[DD-PBE0] H2O/2OH defect from one additional water molecule in reduced-density a-InGaZnO4 (5.53 g/cm³), at a site beside a void where it rests at charge 0 as two hydroxyls, with O bonded to Ga at 1.97 Å, In at 2.15 Å, and O bonded to Ga at 1.93 Å, In at 2.16 Å (remark: a learned potential made the glass; not checked against measurements, and a related check on crystals missed; one site in one model): energy of the dissociated state (two OH groups) relative to the molecular state = -0.06 eV
[HISS] H2O/2OH defect from one additional water molecule in amorphous In-Ga-Zn-O (cation composition 3:1:1), at a site beside a void where it rests at charge 0 as two hydroxyls, with O bonded to In at 2.18 Å, In at 2.25 Å, In at 2.27 Å, and O bonded to In at 2.20 Å, In at 2.21 Å (remark: a learned potential made the glass; not checked against measurements, and a related check on crystals missed; one site in one model): energy of the dissociated state (two OH groups) relative to the molecular state = -0.47 eV
[HISS] H2O/2OH defect from one additional water molecule in amorphous In-Ga-Zn-O (cation composition 1:1:4), at a site beside a void where it rests at charge 0 as two hydroxyls, with O bonded to In at 2.12 Å, In at 2.23 Å, and O bonded to Zn at 1.97 Å, In at 2.20 Å, Zn at 2.43 Å (remark: a learned potential made the glass; not checked against measurements, and a related check on crystals missed; one site in one model; includes a lasting rearrangement of the glass): energy of the dissociated state (two OH groups) relative to the molecular state = -0.77 eV
[HSE06 (relaxed in HSE06)] one H2O molecule incorporated in a-In2O3 (intact or as two OH groups), at a site beside a void where it rests at charge 0 as two hydroxyls, with O bonded to In at 2.16 Å, In at 2.29 Å, In at 2.31 Å, and O bonded to In at 2.12 Å, In at 2.24 Å, In at 2.63 Å (remark: a learned potential made the glass; not checked against measurements, and a related check on crystals missed; one site in one model): energy of the dissociated state (two OH groups) relative to the molecular state = -0.85 eV
[DFT-HSE06] one added water molecule (whole or as two hydroxyls) in amorphous In-Ga-Zn oxide (In:Ga:Zn = 3:1:2), mean over sites beside voids (remark: a learned potential made the glass; not checked against measurements, and a related check on crystals missed): energy of the dissociated state (two OH groups) relative to the molecular state = -0.67 eV
[HISS] H2O/2OH defect from one additional water molecule in amorphous In-Ga-Zn-O (cation composition 1:1:2), at a site beside a void where it rests at charge 0 as two hydroxyls, with O bonded to Ga at 1.91 Å, In at 2.13 Å, and O bonded to Zn at 1.98 Å, In at 2.21 Å (remark: a learned potential made the glass; not checked against measurements, and a related check on crystals missed; one site in one model; includes a lasting rearrangement of the glass): energy of the dissociated state (two OH groups) relative to the molecular state = -0.30 eV
[DFT-r2SCAN] H2O/2OH defect from one additional water molecule in amorphous In-Ga-Zn-O (cation composition 4:2:3), at a site beside a void where it rests at charge 0 as two hydroxyls, with O bonded to Zn at 2.00 Å, In at 2.28 Å, In at 2.30 Å, and O bonded to Ga at 1.92 Å, In at 2.25 Å (remark: a learned potential made the glass; not checked against measurements, and a related check on crystals missed; one site in one model): energy of the dissociated state (two OH groups) relative to the molecular state = -0.89 eV
[HISS] H2O/2OH defect from one additional water molecule in amorphous In-Ga-Zn-O (cation composition 5:1:6), at a site beside a void where it rests at charge 0 as two hydroxyls, with O bonded to Zn at 1.99 Å, In at 2.30 Å, In at 2.47 Å, and O bonded to Zn at 2.01 Å, Zn at 2.03 Å, In at 2.16 Å (remark: a learned potential made the glass; not checked against measurements, and a related check on crystals missed; one site in one model): energy of the dissociated state (two OH groups) relative to the molecular state = -1.02 eV